Computed values

formula & space group & system & method & result & experiment \\
\hline
Sn$_3$TeS$_2$Se$_3$ & P3m1 & - & r2SCAN+rVV10 & unit-cell parameter a 3.807 Å; c-axis length 18.77 Å; density ρ 5.531 g/cm³; avg. NN distance r$_{NN}$ 2.699 Å & - \\
Ti$_4$Fe & I4/m & - & r2SCAN meta-GGA & unit-cell parameter a 7.148 Å; c-axis length 3.000 Å; density ρ 5.359 g/cm³; avg. NN distance r$_{NN}$ 2.551 Å; distance from titanium to the closest atom in its first coordination shell 2.551 Å; maximum first-shell Ti–neighbour separation r$_{max}$ 3.000 Å & - \\
As$_4$Se$_5$ & P2$_1$/m & - & r2SCAN+D3(BJ) & unit-cell parameter a 7.480 Å; b 8.240 Å; c-axis length 8.301 Å; density ρ 4.597 g/cm³; avg. NN distance r$_{NN}$ 2.394 Å; β (conventional cell) 101.3 degrees & - \\
N2O & Pnma & at 1 GPa & HSE06+D3 & unit-cell parameter a 5.893 Å; b 5.519 Å; c-axis length 5.313 Å; density ρ 1.692 g/cm³; avg. NN distance r$_{NN}$ 1.145 Å; distance from oxygen to the closest atom in its first coordination shell 1.187 Å & N2O (solid, Pa-3) at ambient pressure: density 1.605 g/cm³ (78 K) \\
monoclinic gallium oxide & - & +3% (010) biaxial strain & r2SCAN meta-GGA & unit-cell parameter a 12.62 Å; b 2.991 Å; c-axis length 5.982 Å; density ρ 5.675 g/cm³; avg. NN distance r$_{NN}$ 1.882 Å; distance from oxygen to the closest atom in its first coordination shell 1.841 Å & Ga2O3 (C2/m): a = 4.982, c = 13.433 Å (298 K, on the paper's own axes); unstrained Ga2O3 (β, C2/m): density 5.88 g/cm³ (X-ray density) \\
InAl$_2$BN$_4$ & P$\bar{4}$2m & pressurized to 10 GPa & r2SCAN meta-GGA & unit-cell parameter a 4.322 Å; c-axis length 4.208 Å; density ρ 4.978 g/cm³; avg. NN distance r$_{NN}$ 1.752 Å; distance from aluminum to the closest atom in its first coordination shell 1.885 Å; maximum first-shell Al–neighbour separation r$_{max}$ 1.885 Å & - \\
ZrAgAl & P-6m2 & +1.5% uniaxial strain along [0001] & r2SCAN meta-GGA & unit-cell parameter a 4.483 Å; c-axis length 3.234 Å; density ρ 6.671 g/cm³; avg. NN distance r$_{NN}$ 2.743 Å; distance from silver to the closest atom in its first coordination shell 2.588 Å; maximum first-shell Ag–neighbour separation r$_{max}$ 2.588 Å & - \\
Cd$_3$ZnS$_3$Te & P3m1 & - & r2SCAN meta-GGA & unit-cell parameter a 4.177 Å; c-axis length 13.83 Å; density ρ 4.979 g/cm³; avg. NN distance r$_{NN}$ 2.508 Å & - \\
AlB$_4$N$_5$ & I$\bar{4}$ & pressurized to 4 GPa & r2SCAN meta-GGA & unit-cell parameter a 5.922 Å; c-axis length 3.779 Å; density ρ 3.515 g/cm³; avg. NN distance r$_{NN}$ 1.591 Å; distance from nitrogen to the closest atom in its first coordination shell 1.561 Å; maximum first-shell N–neighbour separation r$_{max}$ 1.614 Å & - \\
Bi2Sb2STe5 & R3m & - & r2SCAN+rVV10 & unit-cell parameter a 4.283 Å; c-axis length 60.82 Å; density ρ 6.866 g/cm³; avg. NN distance r$_{NN}$ 3.001 Å & - \\
SrLaRh2N2 & P-4m2 & - & r2SCAN meta-GGA & unit-cell parameter a 3.796 Å; c-axis length 7.613 Å; density ρ 6.968 g/cm³; avg. NN distance r$_{NN}$ 2.162 Å & - \\
NaGaAs & C2/m & -1% (001) biaxial strain & HSE06 hybrid DFT & unit-cell parameter a 9.667 Å; b 3.970 Å; c-axis length 7.347 Å; density ρ 4.005 g/cm³; avg. NN distance r$_{NN}$ 2.646 Å; distance from arsenic to the closest atom in its first coordination shell 2.517 Å & - \\
TiNbV$_2$N$_4$ & P3m1 & - & r2SCAN meta-GGA & unit-cell parameter a 3.486 Å; c-axis length 8.335 Å; density ρ 5.656 g/cm³; avg. NN distance r$_{NN}$ 1.994 Å & - \\
Hf$_3$IrAl$_3$Si$_2$ & P$\bar{6}$2m & - & r2SCAN meta-GGA & unit-cell parameter a 6.550 Å; c-axis length 3.983 Å; density ρ 9.702 g/cm³; avg. NN distance r$_{NN}$ 2.623 Å & - \\
CaLaSi$_2$ & Pmc2$_1$ & - & r2SCAN meta-GGA & unit-cell parameter a 3.946 Å; b 5.922 Å; c-axis length 8.471 Å; density ρ 3.945 g/cm³; avg. NN distance r$_{NN}$ 2.799 Å & - \\
In3Al2AsSb4 & R3m & - & r2SCAN meta-GGA & unit-cell parameter a 4.467 Å; c-axis length 54.60 Å; density ρ 5.071 g/cm³; avg. NN distance r$_{NN}$ 2.673 Å; distance from aluminum to the closest atom in its first coordination shell 2.459 Å; maximum first-shell Al–neighbour separation r$_{max}$ 2.711 Å & - \\
HfSnSe$_4$ & Cm & - & r2SCAN+D3(BJ) & unit-cell parameter a 6.556 Å; b 3.791 Å; c-axis length 12.55 Å; density ρ 6.528 g/cm³; avg. NN distance r$_{NN}$ 2.686 Å; mean interatomic distance between selenium and its 3 nearest neighbouring atoms 2.688 Å & - \\
GaBP$_2$ & P$\bar{4}$m2 & +2.4% (110) biaxial strain & DFT (PBEsol) & unit-cell parameter a 3.482 Å; c-axis length 5.255 Å; density ρ 3.718 g/cm³; avg. NN distance r$_{NN}$ 2.123 Å; distance from phosphorus to the closest atom in its first coordination shell 2.059 Å; maximum first-shell P–neighbour separation r$_{max}$ 2.317 Å & - \\
WMoRu$_3$Ir$_3$ & Amm2 & - & r2SCAN meta-GGA & unit-cell parameter a 4.362 Å; b 5.479 Å; c-axis length 9.495 Å; density ρ 16.97 g/cm³; avg. NN distance r$_{NN}$ 2.688 Å & - \\
MgAl2Se4 & I-4 & - & r2SCAN meta-GGA & unit-cell parameter a 5.771 Å; c-axis length 10.75 Å; density ρ 3.657 g/cm³; avg. NN distance r$_{NN}$ 2.424 Å & - \\
Ba$_2$CrSbO$_6$ & Fm$\bar{3}$m & +1.5% (111) biaxial strain & HSE06 hybrid DFT & unit-cell parameter a 8.099 Å; density ρ 6.809 g/cm³; avg. NN distance r$_{NN}$ 2.175 Å; distance from barium to the closest atom in its first coordination shell 2.841 Å; maximum first-shell Ba–neighbour separation r$_{max}$ 2.885 Å; (111) out-of-plane strain -0.751 % & - \\
BeAg2GeTe3Se & P1 & - & HSE06 hybrid DFT & unit-cell parameter a 6.158 Å; b 6.255 Å; c-axis length 7.102 Å; density ρ 5.784 g/cm³; avg. NN distance r$_{NN}$ 2.451 Å; distance from silver to the closest atom in its first coordination shell 2.682 Å & - \\
ZnAt$_2$ & P4$_2$/nmc & - & HSE06+D3 & unit-cell parameter a 4.287 Å; c-axis length 13.24 Å; density ρ 6.625 g/cm³; avg. NN distance r$_{NN}$ 2.726 Å & - \\
Ba2Zn2AsSbF2 & P4mm & - & r2SCAN meta-GGA & unit-cell parameter a 4.336 Å; c-axis length 9.711 Å; density ρ 5.823 g/cm³; avg. NN distance r$_{NN}$ 2.642 Å & - \\